Computed values

intermetallic WNi in P2_1/m
functional: r2SCAN
NN Ni–Ni separation: 2.47 Å
W–Ni nearest-neighbor distance: 2.58 Å

lanthanum rhodium palladium germanide (La2RhPd3Ge4) in P-4m2
functional: r2SCAN
Pd–Ge nearest-neighbor distance: 2.52 Å
Rh–Ge nearest-neighbor distance: 2.52 Å
La–Pd nearest-neighbor distance: 3.30 Å

cadmium vanadium chloride (Cd2VCl6) in R-3
functional: r2SCAN+U+rVV10
V–Cl nearest-neighbor distance: 2.49 Å
Cd–Cl nearest-neighbor distance: 2.56 Å

potassium mercury fluoride (KHg2F8) in C2/m
functional: r2SCAN+rVV10
Hg–F nearest-neighbor distance: 1.96 Å
K–F nearest-neighbor distance: 2.56 Å

Sc4C2P in Cmcm
functional: r2SCAN
Sc–C nearest-neighbor distance: 2.24 Å
Sc–P nearest-neighbor distance: 2.60 Å

scandium tungsten indium carbide (Sc4W2In3C3) in C2/c
functional: r2SCAN
W–C nearest-neighbor distance: 2.08 Å
Sc–C nearest-neighbor distance: 2.27 Å
NN In–In separation: 2.98 Å

C10H12O4 in P-1
functional: r2SCAN+rVV10
C–H nearest-neighbor distance: 1.08 Å
C–O nearest-neighbor distance: 1.22 Å

RbCuSb2Cl8 in P-1
functional: r2SCAN+rVV10
Cu–Cl nearest-neighbor distance: 2.12 Å
Sb–Cl nearest-neighbor distance: 2.42 Å
Rb–Cl nearest-neighbor distance: 3.19 Å

La2Co3IrSi4 in P-4m2
functional: r2SCAN
Co–Si nearest-neighbor distance: 2.29 Å
Ir–Si nearest-neighbor distance: 2.35 Å
La–Si nearest-neighbor distance: 3.16 Å

intermetallic NiPt9Sn2 in P4/mmm
functional: r2SCAN
Ni–Pt nearest-neighbor distance: 2.73 Å
NN Pt–Pt separation: 2.73 Å
Pt–Sn nearest-neighbor distance: 2.81 Å

potassium gold selenide (K3AuSe13) in P2/c
functional: r2SCAN+rVV10
NN Se–Se separation: 2.35 Å
Au–Se nearest-neighbor distance: 2.48 Å
K–Se nearest-neighbor distance: 3.24 Å

IBrCl2 in P-1
functional: r2SCAN+rVV10
I–Cl nearest-neighbor distance: 2.40 Å
I–Br nearest-neighbor distance: 2.52 Å